Simulation summary

aqueous-phase [Ga(C10H13N2O8)(H2O)], octahedral, singlet, ligand bound by 2 amine N and 3 carboxyl O, protonated at carboxyl O; ligand, in any protonation state: ethylenediaminetetraacetate by ωB97M-V/SMD//B3LYP-D4 with no outer waters => IAO charge on Ga 1.22 e, intrinsic atomic orbital charge on the ethylenediaminetetraacetate ligand -1.39 e, OH2 ligand group charge from intrinsic atomic orbital analysis 0.17 e, most positive H atomic charge (IAO) 0.441 e